Calculated properties

According to r²SCAN, orthorhombic EuTmCuS3 [Cmcm] has a ΔE to next VB (same spin) of 0.00 eV and a separation of the valence-band edges of the two spin channels of 1.34 eV. At the r²SCAN level, monoclinic MnFeOTe [P21/m] shows a ρλ product along the least favorable axis of 345 ×10⁻¹⁶ Ω m² and a spin polarization of the current of -59 %.